Relaxed structures from a DFT study of the etch step (*N)(*O)2SiF + HF(g) + NH3(g) → (*N)(*O)SiF2 + *OH + NH3(g) (HF breaking the Si-O back bond, with NH3 as the proton's relay) on amorphous Si2N2O with 1.7 NH2, 3.4 OH and 3.4 NH per nm²

They can include metastable forms, forms that only their symmetry keeps from distorting, and reference structures, such as a clean host or a free molecule. Many lattices were held, and may come from another functional. Learned potentials proposed many of the starting structures, and made any amorphous part.

A slab (2 F, 26 H, 38 N, 18 O and 35 Si atoms), relaxed in r2SCAN+rVV10 with the first 43 atoms held:
119
Lattice="10.922 0 0 0.0679 10.7905 0 0 0 25" pbc="T T F"
H 0.708 9.594 6
H 10.115 7.177 6.79
N 0.896 10.101 6.853
H 7.609 5.787 6.981
H 4.85 7.588 7.139
H 3.106 3.447 7.18
H 0.412 4.178 7.151
H 6.426 8.573 7.28
H 3.903 5.499 7.486
H 7.761 3.693 7.649
O 9.733 1.228 7.785
H 4.053 0.94 7.923
N 7.094 8.241 7.956
Si 10.594 10.637 7.956
N 2.712 3.195 8.079
Si 4.576 6.609 8.206
Si 7.427 6.565 8.23
Si 10.137 7.73 8.165
N 9.49 9.339 8.226
N 7.232 0.273 8.261
Si 1.631 9.395 8.302
H 3.095 9.39 8.338
N 7.762 3.069 8.437
Si 1.142 3.917 8.402
H 6.286 0.528 8.525
Si 8.35 1.501 8.583
N 0.922 7.84 8.628
Si 3.59 1.934 8.909
Si 7.85 9.495 8.861
N 6.018 6.035 9.082
N 8.939 6.819 9.06
N 0.775 10.541 9.269
N 3.588 7.161 9.469
O 0.424 2.97 9.571
N 1.164 5.246 9.554
Si 1.85 6.815 9.665
O 4.874 2.335 9.835
O 2.588 1.441 10.069
Si 8.107 3.356 10.133
N 8.503 1.684 10.305
N 9.365 4.446 10.44
Si 9.002 6.091 10.548
Si 0.161 4.258 10.594
Si 1.454 0.443 10.608
N 7.646 9.663 10.625
Si 6.159 5.462 10.724
N 6.687 3.829 10.953
Si 3.837 7.176 11.183
Si 7.751 0.548 11.265
Si 5.558 2.575 11.3
O 10.331 6.621 11.293
N 2.103 7.262 11.345
O 2.441 10.036 11.271
N 7.522 6.314 11.365
O 4.794 5.891 11.491
N 0.418 1.04 11.89
N 6.266 1.125 11.992
O 4.417 8.37 12.126
Si 1.798 8.782 12.067
N 0.126 9.117 12.104
O 4.574 3.406 12.269
N 0.427 4.024 12.321
Si 7.943 9.221 12.348
Si 10.408 7.645 12.563
N 8.782 10.74 12.552
Si 10.447 10.623 12.688
Si 0.846 2.422 12.852
Si 7.993 6.402 13
N 8.806 7.912 12.984
N 2.46 2.22 13.273
Si 5.933 0.228 13.515
N 6.659 9.347 13.502
Si 3.671 3.378 13.59
Si 4.002 8.973 13.637
Si 10.76 5.088 13.7
N 9.012 5.185 13.731
N 0.374 6.752 13.697
N 2.324 8.679 13.707
N 4.321 10.665 13.718
O 3.149 4.813 14.117
N 6.802 6.357 14.195
Si 3.284 1.125 14.35
O 0.027 2.158 14.278
O 10.665 10.5 14.345
Si 6.413 8 14.68
O 6.536 1.08 14.767
N 4.376 2.393 14.797
O 7.08 3.542 14.823
Si 1.396 7.67 14.761
Si 7.732 5.015 14.924
N 4.759 8.181 14.938
Si 0.411 0.876 15.2
N 0.576 4.588 15.168
N 2.073 0.608 15.448
H 4.207 7.442 15.376
H 10.847 9.141 15.424
Si 5.923 2.581 15.532
H 0.318 3.67 15.496
Si 2.224 4.997 15.482
H 7.567 0.357 15.807
N 2.349 6.675 15.777
O 0.522 8.514 15.866
H 2.337 10.562 15.99
O 7.322 8.193 16.051
H 7.719 7.336 16.347
F 5.36 3.975 16.421
N 8.235 5.485 16.507
H 7.956 9.653 16.533
N 8.078 10.682 16.65
H 8.99 0.182 16.75
O 10.597 0.98 16.665
O 2.694 4.1 16.74
H 9.239 5.478 16.658
H 3.661 3.945 16.774
H 2.199 6.913 16.753
F 6.286 1.929 16.984
H 7.763 5.031 17.281
H 7.471 0.229 17.442
H 0.27 1.178 17.394

A slab (2 F, 26 H, 38 N, 18 O and 35 Si atoms), relaxed in r2SCAN+rVV10 with the first 43 atoms held:
119
Lattice="10.922 0 0 0.0679 10.7905 0 0 0 25" pbc="T T F"
H 0.708 9.594 6
H 10.115 7.177 6.79
N 0.896 10.101 6.853
H 7.609 5.787 6.981
H 4.85 7.588 7.139
H 3.106 3.447 7.18
H 0.412 4.178 7.151
H 6.426 8.573 7.28
H 3.903 5.499 7.486
H 7.761 3.693 7.649
O 9.733 1.228 7.785
H 4.053 0.94 7.923
N 7.094 8.241 7.956
Si 10.594 10.637 7.956
N 2.712 3.195 8.079
Si 4.576 6.609 8.206
Si 7.427 6.565 8.23
Si 10.137 7.73 8.165
N 9.49 9.339 8.226
N 7.232 0.273 8.261
Si 1.631 9.395 8.302
H 3.095 9.39 8.338
N 7.762 3.069 8.437
Si 1.142 3.917 8.402
H 6.286 0.528 8.525
Si 8.35 1.501 8.583
N 0.922 7.84 8.628
Si 3.59 1.934 8.909
Si 7.85 9.495 8.861
N 6.018 6.035 9.082
N 8.939 6.819 9.06
N 0.775 10.541 9.269
N 3.588 7.161 9.469
O 0.424 2.97 9.571
N 1.164 5.246 9.554
Si 1.85 6.815 9.665
O 4.874 2.335 9.835
O 2.588 1.441 10.069
Si 8.107 3.356 10.133
N 8.503 1.684 10.305
N 9.365 4.446 10.44
Si 9.002 6.091 10.548
Si 0.161 4.258 10.594
Si 1.452 0.445 10.61
N 7.674 9.662 10.616
Si 6.156 5.466 10.726
N 6.685 3.828 10.958
Si 3.829 7.189 11.188
Si 7.765 0.54 11.26
Si 5.555 2.573 11.298
O 10.336 6.612 11.287
N 2.098 7.265 11.345
O 2.444 10.042 11.275
N 7.52 6.311 11.372
O 4.798 5.907 11.502
N 0.426 1.044 11.889
N 6.257 1.106 11.966
O 4.375 8.391 12.141
Si 1.797 8.788 12.071
N 0.123 9.117 12.087
O 4.581 3.397 12.292
N 0.436 4.014 12.319
Si 7.958 9.201 12.323
Si 10.42 7.641 12.553
N 8.782 10.738 12.57
Si 10.467 10.624 12.707
Si 0.847 2.409 12.879
Si 7.991 6.4 13.008
N 8.818 7.902 12.974
N 2.473 2.214 13.322
Si 5.92 0.154 13.439
N 6.617 9.291 13.395
Si 3.664 3.385 13.603
Si 10.757 5.076 13.686
N 8.999 5.161 13.729
N 0.376 6.74 13.684
N 2.301 8.691 13.721
Si 3.976 8.979 13.669
N 4.33 10.686 13.787
O 3.152 4.803 14.179
N 6.842 6.396 14.25
O 10.925 2.155 14.274
O 10.727 10.499 14.332
Si 3.275 1.142 14.441
H 7.652 0.937 14.53
O 6.696 0.917 14.689
Si 6.428 8.048 14.678
N 4.416 2.439 14.848
Si 1.363 7.681 14.772
N 4.766 8.184 14.94
O 6.977 3.685 15.046
Si 7.794 5.102 14.999
N 0.545 4.589 15.162
Si 0.349 0.901 15.287
H 4.227 7.455 15.406
N 2.048 0.683 15.517
H 0.272 3.691 15.537
Si 2.171 5.014 15.512
H 10.807 9.151 15.468
Si 5.717 2.961 15.771
N 2.326 6.69 15.788
O 0.45 8.472 15.871
O 7.358 8.389 15.986
H 2.26 0.065 16.292
H 7.822 7.604 16.331
N 8.42 5.549 16.525
H 9.431 5.631 16.571
O 10.563 1.01 16.697
F 5.183 4.224 16.658
O 2.524 4.128 16.817
H 2.158 6.938 16.759
H 9.635 0.601 16.94
H 8.033 9.979 16.881
F 6.127 2.013 16.975
H 3.455 4.095 17.068
H 7.548 0.665 17.435
H 8.07 5.097 17.36
N 8.368 10.776 17.426
H 8.497 10.452 18.379

A slab (2 F, 26 H, 38 N, 18 O and 35 Si atoms), relaxed in r2SCAN+rVV10 with the first 43 atoms held:
119
Lattice="10.922 0 0 0.0679 10.7905 0 0 0 25" pbc="T T F"
H 0.708 9.594 6
H 10.115 7.177 6.79
N 0.896 10.101 6.853
H 7.609 5.787 6.981
H 4.85 7.588 7.139
H 3.106 3.447 7.18
H 0.412 4.178 7.151
H 6.426 8.573 7.28
H 3.903 5.499 7.486
H 7.761 3.693 7.649
O 9.733 1.228 7.785
H 4.053 0.94 7.923
N 7.094 8.241 7.956
Si 10.594 10.637 7.956
N 2.712 3.195 8.079
Si 4.576 6.609 8.206
Si 7.427 6.565 8.23
Si 10.137 7.73 8.165
N 9.49 9.339 8.226
N 7.232 0.273 8.261
Si 1.631 9.395 8.302
H 3.095 9.39 8.338
N 7.762 3.069 8.437
Si 1.142 3.917 8.402
H 6.286 0.528 8.525
Si 8.35 1.501 8.583
N 0.922 7.84 8.628
Si 3.59 1.934 8.909
Si 7.85 9.495 8.861
N 6.018 6.035 9.082
N 8.939 6.819 9.06
N 0.775 10.541 9.269
N 3.588 7.161 9.469
O 0.424 2.97 9.571
N 1.164 5.246 9.554
Si 1.85 6.815 9.665
O 4.874 2.335 9.835
O 2.588 1.441 10.069
Si 8.107 3.356 10.133
N 8.503 1.684 10.305
N 9.365 4.446 10.44
Si 9.002 6.091 10.548
Si 0.161 4.258 10.594
Si 1.456 0.441 10.608
N 7.657 9.657 10.612
Si 6.163 5.467 10.73
N 6.687 3.829 10.953
Si 3.835 7.177 11.186
Si 7.771 0.536 11.256
Si 5.568 2.565 11.289
O 10.339 6.607 11.287
N 2.103 7.255 11.346
O 2.451 10.036 11.267
N 7.523 6.31 11.392
O 4.794 5.889 11.499
N 0.425 1.037 11.882
N 6.267 1.107 11.962
O 4.395 8.38 12.128
Si 1.807 8.781 12.062
N 0.137 9.106 12.083
O 4.602 3.365 12.303
N 0.425 4.013 12.32
Si 7.962 9.211 12.325
N 8.801 10.729 12.539
Si 10.425 7.637 12.552
Si 10.468 10.613 12.69
Si 0.828 2.407 12.867
Si 7.999 6.417 13.037
N 8.827 7.914 12.973
N 2.451 2.214 13.305
Si 5.925 0.18 13.447
N 6.634 9.338 13.418
Si 3.664 3.366 13.592
Si 10.749 5.064 13.698
N 8.992 5.154 13.742
N 0.372 6.73 13.695
N 2.319 8.674 13.71
Si 3.996 8.974 13.652
N 4.313 10.683 13.753
O 3.152 4.806 14.105
O 10.899 2.151 14.262
N 6.887 6.45 14.315
O 10.738 10.477 14.317
Si 3.237 1.121 14.409
O 6.603 1.032 14.683
Si 6.455 8.106 14.724
Si 1.395 7.656 14.751
N 4.352 2.426 14.88
O 6.762 3.744 14.87
N 4.776 8.19 14.934
Si 7.741 5.05 14.983
N 0.584 4.568 15.164
Si 0.31 0.898 15.269
Si 5.995 2.389 15.324
H 4.258 7.425 15.359
H 10.913 9.206 15.374
N 2.012 0.703 15.515
H 0.324 3.656 15.51
Si 2.229 4.991 15.472
N 2.336 6.661 15.774
O 0.494 8.502 15.839
O 7.351 8.455 16.018
H 2.231 0.09 16.293
H 7.621 9.362 16.303
H 3.345 3.385 16.503
H 9.412 5.139 16.577
N 8.397 5.153 16.554
O 10.509 0.978 16.681
O 2.791 4.147 16.735
H 2.316 6.938 16.748
H 9.657 0.472 16.874
F 6.145 2.309 16.901
H 10.293 8.032 17.185
F 8.592 10.341 17.22
H 8.032 4.517 17.252
H 8.747 7.457 17.431
H 9.069 9.149 17.642
N 9.458 8.101 17.79
H 9.686 7.887 18.754

A slab (2 F, 26 H, 38 N, 18 O and 35 Si atoms), relaxed in r2SCAN+rVV10 with the first 43 atoms held:
119
Lattice="10.922 0 0 0.0679 10.7905 0 0 0 25" pbc="T T F"
H 0.708 9.594 6
H 10.115 7.177 6.79
N 0.896 10.101 6.853
H 7.609 5.787 6.981
H 4.85 7.588 7.139
H 3.106 3.447 7.18
H 0.412 4.178 7.151
H 6.426 8.573 7.28
H 3.903 5.499 7.486
H 7.761 3.693 7.649
O 9.733 1.228 7.785
H 4.053 0.94 7.923
N 7.094 8.241 7.956
Si 10.594 10.637 7.956
N 2.712 3.195 8.079
Si 4.576 6.609 8.206
Si 7.427 6.565 8.23
Si 10.137 7.73 8.165
N 9.49 9.339 8.226
N 7.232 0.273 8.261
Si 1.631 9.395 8.302
H 3.095 9.39 8.338
N 7.762 3.069 8.437
Si 1.142 3.917 8.402
H 6.286 0.528 8.525
Si 8.35 1.501 8.583
N 0.922 7.84 8.628
Si 3.59 1.934 8.909
Si 7.85 9.495 8.861
N 6.018 6.035 9.082
N 8.939 6.819 9.06
N 0.775 10.541 9.269
N 3.588 7.161 9.469
O 0.424 2.97 9.571
N 1.164 5.246 9.554
Si 1.85 6.815 9.665
O 4.874 2.335 9.835
O 2.588 1.441 10.069
Si 8.107 3.356 10.133
N 8.503 1.684 10.305
N 9.365 4.446 10.44
Si 9.002 6.091 10.548
Si 0.161 4.258 10.594
Si 1.454 0.441 10.609
N 7.654 9.656 10.617
Si 6.158 5.463 10.726
N 6.686 3.826 10.955
Si 3.832 7.179 11.189
Si 7.771 0.535 11.258
Si 5.567 2.563 11.292
O 10.333 6.613 11.291
N 2.101 7.26 11.346
O 2.446 10.035 11.272
N 7.52 6.307 11.379
O 4.792 5.889 11.496
N 0.426 1.042 11.882
N 6.267 1.105 11.971
O 4.395 8.374 12.145
Si 1.797 8.782 12.07
N 0.127 9.112 12.089
O 4.612 3.366 12.315
N 0.426 4.024 12.318
Si 7.962 9.212 12.333
N 8.797 10.729 12.544
Si 10.418 7.641 12.559
Si 10.467 10.622 12.703
Si 0.829 2.418 12.861
Si 7.994 6.404 13.017
N 8.816 7.906 12.98
N 2.453 2.229 13.307
N 6.64 9.333 13.442
Si 5.924 0.177 13.455
Si 3.663 3.381 13.597
Si 10.753 5.07 13.707
N 0.364 6.738 13.699
N 2.305 8.68 13.717
Si 3.977 8.98 13.66
N 8.985 5.153 13.751
N 4.311 10.689 13.755
O 3.164 4.825 14.11
O 10.897 2.173 14.247
N 6.839 6.419 14.253
O 10.727 10.496 14.327
Si 3.228 1.126 14.406
O 6.603 1.03 14.696
Si 6.428 8.064 14.696
Si 1.365 7.679 14.777
N 4.351 2.433 14.885
O 6.794 3.736 14.968
Si 7.732 5.072 14.981
N 4.766 8.213 14.952
N 0.598 4.578 15.162
Si 0.3 0.928 15.261
Si 5.985 2.383 15.335
H 4.224 7.483 15.414
N 2.004 0.687 15.501
Si 2.236 5.021 15.477
H 10.799 9.137 15.487
H 0.316 3.695 15.563
N 2.342 6.689 15.785
O 0.475 8.483 15.881
O 7.332 8.388 16.032
H 2.208 0 16.221
H 7.808 7.61 16.369
H 3.315 3.385 16.503
N 8.327 5.411 16.54
O 10.422 1.181 16.607
H 9.332 5.519 16.622
O 2.805 4.175 16.737
H 2.197 6.93 16.762
F 6.124 2.229 16.921
H 7.484 9.823 17.241
H 7.963 4.912 17.34
H 10.348 0.568 17.403
H 7.352 0.642 17.61
N 7.667 10.517 17.975
H 8.915 10.48 18.309
F 10.021 10.476 18.53
H 7.054 10.323 18.759

A slab (2 F, 26 H, 38 N, 18 O and 35 Si atoms), relaxed in r2SCAN+rVV10 with the first 43 atoms held:
119
Lattice="10.922 0 0 0.0679 10.7905 0 0 0 25" pbc="T T F"
H 0.708 9.594 6
H 10.115 7.177 6.79
N 0.896 10.101 6.853
H 7.609 5.787 6.981
H 4.85 7.588 7.139
H 3.106 3.447 7.18
H 0.412 4.178 7.151
H 6.426 8.573 7.28
H 3.903 5.499 7.486
H 7.761 3.693 7.649
O 9.733 1.228 7.785
H 4.053 0.94 7.923
N 7.094 8.241 7.956
Si 10.594 10.637 7.956
N 2.712 3.195 8.079
Si 4.576 6.609 8.206
Si 7.427 6.565 8.23
Si 10.137 7.73 8.165
N 9.49 9.339 8.226
N 7.232 0.273 8.261
Si 1.631 9.395 8.302
H 3.095 9.39 8.338
N 7.762 3.069 8.437
Si 1.142 3.917 8.402
H 6.286 0.528 8.525
Si 8.35 1.501 8.583
N 0.922 7.84 8.628
Si 3.59 1.934 8.909
Si 7.85 9.495 8.861
N 6.018 6.035 9.082
N 8.939 6.819 9.06
N 0.775 10.541 9.269
N 3.588 7.161 9.469
O 0.424 2.97 9.571
N 1.164 5.246 9.554
Si 1.85 6.815 9.665
O 4.874 2.335 9.835
O 2.588 1.441 10.069
Si 8.107 3.356 10.133
N 8.503 1.684 10.305
N 9.365 4.446 10.44
Si 9.002 6.091 10.548
Si 0.161 4.258 10.594
Si 1.459 0.44 10.607
N 7.649 9.66 10.616
Si 6.158 5.464 10.726
N 6.684 3.826 10.958
Si 3.833 7.184 11.192
Si 7.762 0.541 11.259
Si 5.56 2.565 11.295
O 10.334 6.607 11.292
N 2.101 7.258 11.348
O 2.449 10.032 11.266
N 7.521 6.31 11.375
O 4.796 5.896 11.5
N 0.433 1.043 11.881
N 6.264 1.111 11.979
Si 1.801 8.782 12.067
N 0.128 9.109 12.065
O 4.382 8.381 12.153
O 4.587 3.358 12.308
N 0.43 4.017 12.319
Si 7.956 9.218 12.33
N 8.795 10.734 12.54
Si 10.419 7.643 12.551
Si 10.465 10.617 12.671
Si 0.837 2.412 12.873
Si 7.998 6.412 13.01
N 8.817 7.914 12.974
N 2.445 2.216 13.364
N 6.635 9.34 13.44
Si 5.907 0.184 13.466
Si 3.66 3.37 13.607
Si 10.757 5.074 13.696
N 8.99 5.159 13.739
N 0.364 6.742 13.694
N 2.293 8.691 13.722
Si 3.966 8.998 13.672
N 4.295 10.703 13.761
O 3.166 4.823 14.11
O 10.862 2.153 14.245
N 6.843 6.423 14.245
O 10.726 10.469 14.298
Si 3.244 1.13 14.504
O 6.603 1.028 14.71
Si 6.423 8.066 14.682
Si 1.361 7.68 14.777
N 4.36 2.456 14.907
O 6.799 3.729 14.912
N 4.767 8.206 14.944
Si 7.727 5.065 14.957
Si 0.3 0.891 15.227
N 0.596 4.575 15.154
Si 5.993 2.388 15.35
H 4.222 7.482 15.412
H 0.341 3.665 15.509
Si 2.237 5.019 15.472
H 10.789 9.122 15.476
N 1.961 0.74 15.563
N 2.335 6.687 15.782
O 0.449 8.463 15.884
O 7.345 8.392 16.015
H 7.826 7.612 16.339
H 2.227 0.214 16.39
H 9.46 0.781 16.54
H 3.302 3.385 16.531
N 8.317 5.386 16.526
O 10.401 0.962 16.627
H 9.323 5.48 16.61
O 2.791 4.181 16.745
F 4.222 0.269 16.783
H 2.198 6.931 16.758
F 6.24 2.312 16.926
H 7.945 4.87 17.312
H 6.802 9.643 17.29
H 5.169 10.695 17.289
N 6.304 10.296 17.905
H 6.803 0.333 18.058
H 6.143 9.846 18.798

A slab (2 F, 26 H, 38 N, 18 O and 35 Si atoms), relaxed in r2SCAN+rVV10 with the first 43 atoms held:
119
Lattice="10.922 0 0 0.0679 10.7905 0 0 0 25" pbc="T T F"
H 0.708 9.594 6
H 10.115 7.177 6.79
N 0.896 10.101 6.853
H 7.609 5.787 6.981
H 4.85 7.588 7.139
H 3.106 3.447 7.18
H 0.412 4.178 7.151
H 6.426 8.573 7.28
H 3.903 5.499 7.486
H 7.761 3.693 7.649
O 9.733 1.228 7.785
H 4.053 0.94 7.923
N 7.094 8.241 7.956
Si 10.594 10.637 7.956
N 2.712 3.195 8.079
Si 4.576 6.609 8.206
Si 7.427 6.565 8.23
Si 10.137 7.73 8.165
N 9.49 9.339 8.226
N 7.232 0.273 8.261
Si 1.631 9.395 8.302
H 3.095 9.39 8.338
N 7.762 3.069 8.437
Si 1.142 3.917 8.402
H 6.286 0.528 8.525
Si 8.35 1.501 8.583
N 0.922 7.84 8.628
Si 3.59 1.934 8.909
Si 7.85 9.495 8.861
N 6.018 6.035 9.082
N 8.939 6.819 9.06
N 0.775 10.541 9.269
N 3.588 7.161 9.469
O 0.424 2.97 9.571
N 1.164 5.246 9.554
Si 1.85 6.815 9.665
O 4.874 2.335 9.835
O 2.588 1.441 10.069
Si 8.107 3.356 10.133
N 8.503 1.684 10.305
N 9.365 4.446 10.44
Si 9.002 6.091 10.548
Si 0.161 4.258 10.594
Si 1.454 0.442 10.609
N 7.654 9.661 10.619
Si 6.162 5.467 10.728
N 6.688 3.83 10.953
Si 3.834 7.18 11.188
Si 7.773 0.54 11.264
Si 5.567 2.57 11.288
O 10.336 6.613 11.285
N 2.103 7.26 11.346
O 2.446 10.037 11.272
N 7.522 6.309 11.387
O 4.796 5.894 11.497
N 0.419 1.04 11.88
N 6.276 1.12 11.983
O 4.399 8.376 12.14
Si 1.799 8.782 12.068
N 0.129 9.11 12.087
O 4.591 3.385 12.276
N 0.417 4.021 12.318
Si 7.965 9.212 12.331
N 8.8 10.73 12.547
Si 10.421 7.638 12.554
Si 10.469 10.618 12.7
Si 0.822 2.416 12.858
Si 7.999 6.404 13.03
N 8.821 7.908 12.977
N 2.449 2.225 13.279
N 6.649 9.344 13.446
Si 5.933 0.19 13.465
Si 3.654 3.386 13.565
N 8.977 5.145 13.749
Si 10.741 5.066 13.707
N 0.364 6.734 13.695
N 2.309 8.677 13.715
Si 3.981 8.982 13.654
N 4.321 10.687 13.738
O 3.149 4.826 14.083
O 10.909 2.158 14.258
N 6.871 6.446 14.293
O 10.734 10.489 14.326
Si 3.244 1.131 14.372
O 6.595 1.029 14.73
Si 6.433 8.087 14.699
N 4.352 2.438 14.832
Si 1.371 7.669 14.771
N 4.767 8.214 14.949
O 6.762 3.75 14.978
Si 7.731 5.064 15.009
N 0.596 4.574 15.155
Si 0.347 0.908 15.254
Si 5.968 2.395 15.357
H 4.23 7.469 15.393
N 2.041 0.669 15.476
Si 2.235 5.009 15.46
H 10.839 9.156 15.454
H 0.292 3.711 15.582
N 2.347 6.678 15.776
O 0.477 8.48 15.874
O 7.33 8.496 16.028
H 2.328 10.784 16.2
H 3.339 3.38 16.476
H 7.69 7.721 16.487
N 8.293 5.338 16.59
H 9.238 5.706 16.636
O 10.576 1.018 16.686
O 2.811 4.157 16.713
H 7.693 10.299 16.741
H 9.801 1.675 16.771
H 2.217 6.916 16.754
F 5.915 2.219 16.939
F 8.573 2.406 16.919
H 8.082 1.2 17.215
H 8.255 4.5 17.17
N 7.843 0.135 17.527
H 8.739 10.557 17.989
H 7.056 0.131 18.167

A slab (2 F, 23 H, 37 N, 18 O and 35 Si atoms), relaxed in r2SCAN+rVV10 with the first 43 atoms held:
115
Lattice="10.922 0 0 0.0679 10.7905 0 0 0 25" pbc="T T F"
H 0.708 9.594 6
H 10.115 7.177 6.79
N 0.896 10.101 6.853
H 7.609 5.787 6.981
H 4.85 7.588 7.139
H 3.106 3.447 7.18
H 0.412 4.178 7.151
H 6.426 8.573 7.28
H 3.903 5.499 7.486
H 7.761 3.693 7.649
O 9.733 1.228 7.785
H 4.053 0.94 7.923
N 7.094 8.241 7.956
Si 10.594 10.637 7.956
N 2.712 3.195 8.079
Si 4.576 6.609 8.206
Si 7.427 6.565 8.23
Si 10.137 7.73 8.165
N 9.49 9.339 8.226
N 7.232 0.273 8.261
Si 1.631 9.395 8.302
H 3.095 9.39 8.338
N 7.762 3.069 8.437
Si 1.142 3.917 8.402
H 6.286 0.528 8.525
Si 8.35 1.501 8.583
N 0.922 7.84 8.628
Si 3.59 1.934 8.909
Si 7.85 9.495 8.861
N 6.018 6.035 9.082
N 8.939 6.819 9.06
N 0.775 10.541 9.269
N 3.588 7.161 9.469
O 0.424 2.97 9.571
N 1.164 5.246 9.554
Si 1.85 6.815 9.665
O 4.874 2.335 9.835
O 2.588 1.441 10.069
Si 8.107 3.356 10.133
N 8.503 1.684 10.305
N 9.365 4.446 10.44
Si 9.002 6.091 10.548
Si 0.161 4.258 10.594
Si 1.458 0.44 10.609
N 7.65 9.663 10.607
Si 6.16 5.466 10.727
N 6.685 3.829 10.955
Si 3.831 7.178 11.186
Si 7.768 0.541 11.261
Si 5.556 2.577 11.298
O 10.341 6.605 11.284
N 2.1 7.256 11.346
O 2.452 10.033 11.265
N 7.521 6.308 11.383
O 4.797 5.897 11.5
N 0.441 1.041 11.895
N 6.264 1.119 11.977
O 4.378 8.38 12.135
Si 1.807 8.781 12.066
N 0.135 9.11 12.076
O 4.585 3.391 12.302
N 0.435 4.011 12.322
Si 7.961 9.198 12.306
Si 10.426 7.639 12.546
N 8.801 10.717 12.534
Si 10.469 10.615 12.688
Si 0.859 2.411 12.88
Si 7.998 6.405 13.022
N 8.826 7.906 12.964
N 2.48 2.218 13.345
Si 5.923 0.154 13.424
N 6.615 9.296 13.374
Si 3.686 3.377 13.625
Si 10.755 5.076 13.691
N 8.999 5.162 13.743
N 0.376 6.739 13.685
N 2.306 8.683 13.718
Si 3.98 8.972 13.66
N 4.322 10.678 13.757
O 3.181 4.798 14.198
O 0.021 2.145 14.285
N 6.872 6.433 14.287
O 10.728 10.481 14.318
Si 3.288 1.129 14.441
O 6.716 0.906 14.666
Si 6.442 8.083 14.68
Si 1.371 7.673 14.769
N 4.433 2.415 14.862
N 4.775 8.193 14.938
O 6.933 3.724 15.045
Si 7.798 5.112 15.025
Si 0.379 0.87 15.245
N 0.56 4.585 15.157
H 7.077 0.283 15.309
H 4.245 7.456 15.401
N 2.059 0.655 15.524
H 0.288 3.688 15.531
Si 2.184 5.01 15.517
H 10.786 9.113 15.469
Si 5.751 2.904 15.793
N 2.334 6.687 15.79
O 0.465 8.469 15.873
O 7.362 8.583 15.941
H 2.333 10.768 16.251
H 7.849 7.879 16.393
N 8.433 5.494 16.554
H 9.435 5.635 16.615
H 9.629 0.836 16.732
O 10.582 0.949 16.691
O 2.529 4.12 16.82
F 5.191 4.081 16.777
H 2.163 6.936 16.76
F 6.262 1.916 16.925
H 3.461 4.049 17.064
H 8.08 5.046 17.387

A slab (2 F, 26 H, 38 N, 18 O and 35 Si atoms), relaxed in r2SCAN+rVV10 with the first 43 atoms held:
119
Lattice="10.922 0 0 0.0679 10.7905 0 0 0 25" pbc="T T F"
H 0.708 9.594 6
H 10.115 7.177 6.79
N 0.896 10.101 6.853
H 7.609 5.787 6.981
H 4.85 7.588 7.139
H 3.106 3.447 7.18
H 0.412 4.178 7.151
H 6.426 8.573 7.28
H 3.903 5.499 7.486
H 7.761 3.693 7.649
O 9.733 1.228 7.785
H 4.053 0.94 7.923
N 7.094 8.241 7.956
Si 10.594 10.637 7.956
N 2.712 3.195 8.079
Si 4.576 6.609 8.206
Si 7.427 6.565 8.23
Si 10.137 7.73 8.165
N 9.49 9.339 8.226
N 7.232 0.273 8.261
Si 1.631 9.395 8.302
H 3.095 9.39 8.338
N 7.762 3.069 8.437
Si 1.142 3.917 8.402
H 6.286 0.528 8.525
Si 8.35 1.501 8.583
N 0.922 7.84 8.628
Si 3.59 1.934 8.909
Si 7.85 9.495 8.861
N 6.018 6.035 9.082
N 8.939 6.819 9.06
N 0.775 10.541 9.269
N 3.588 7.161 9.469
O 0.424 2.97 9.571
N 1.164 5.246 9.554
Si 1.85 6.815 9.665
O 4.874 2.335 9.835
O 2.588 1.441 10.069
Si 8.107 3.356 10.133
N 8.503 1.684 10.305
N 9.365 4.446 10.44
Si 9.002 6.091 10.548
Si 0.161 4.258 10.594
Si 1.453 0.443 10.61
N 7.656 9.656 10.617
Si 6.159 5.463 10.727
N 6.686 3.826 10.956
Si 3.831 7.178 11.19
Si 7.772 0.536 11.259
Si 5.565 2.566 11.29
O 10.329 6.614 11.293
N 2.101 7.26 11.346
O 2.444 10.034 11.273
N 7.524 6.303 11.382
O 4.792 5.889 11.495
N 0.423 1.043 11.88
N 6.265 1.106 11.967
Si 1.793 8.781 12.068
N 0.122 9.11 12.085
O 4.395 8.369 12.15
O 4.606 3.366 12.309
N 0.415 4.029 12.32
Si 7.964 9.211 12.329
N 8.795 10.73 12.546
Si 10.417 7.64 12.562
Si 10.468 10.623 12.7
Si 0.813 2.422 12.869
Si 7.995 6.401 13.022
N 8.813 7.906 12.985
N 2.442 2.232 13.299
Si 5.912 0.175 13.441
N 6.636 9.336 13.433
Si 3.652 3.384 13.588
Si 10.754 5.065 13.726
N 0.365 6.737 13.698
N 2.301 8.678 13.717
Si 3.969 8.983 13.661
N 4.301 10.691 13.747
N 8.979 5.161 13.796
O 3.164 4.83 14.102
O 10.869 2.157 14.238
N 6.805 6.421 14.226
O 10.727 10.482 14.323
Si 3.216 1.13 14.396
O 6.597 1.02 14.691
Si 6.421 8.067 14.675
Si 1.368 7.67 14.779
N 4.343 2.431 14.872
O 6.787 3.728 14.928
Si 7.688 5.093 14.989
N 4.767 8.232 14.962
N 0.639 4.547 15.139
Si 0.285 0.924 15.264
Si 5.975 2.386 15.309
H 4.224 7.495 15.418
H 10.864 9.176 15.436
N 1.996 0.706 15.501
Si 2.249 5.019 15.479
H 0.173 3.932 15.801
N 2.359 6.693 15.785
O 0.48 8.493 15.875
O 7.368 8.371 15.997
H 2.196 0.022 16.224
H 7.841 7.567 16.304
O 10.421 1.016 16.638
H 3.226 3.355 16.563
N 8.157 5.536 16.576
H 7.961 9.899 16.672
O 2.854 4.225 16.759
H 2.213 6.932 16.761
H 9.148 0.366 16.907
F 6.147 2.2 16.894
H 9.042 5.119 16.865
H 10.148 2.272 16.981
H 7.449 0.664 17.107
F 9.909 3.274 17.161
N 8.235 10.739 17.219
H 7.481 5.286 17.293
H 8.288 10.483 18.201
